formula; case; functional; remark; desorption energy of the gaseous product [eV]
hydroxylated α-cristobalite SiO2(101) (4.9 OH/nm², single silanols); etch step (*O)3SiF + HF(g) + iPrOH(g) → (*O)2SiF2 + *OH + CH3(CH(CH3)(OH))(g) (HF breaking the Si-O back bond, with iPrOH as the proton's relay), in-plane cell area of 1.63 nm²; r2SCAN+rVV10; "not checked against measurements; a better way to the gas may need less"; 0.77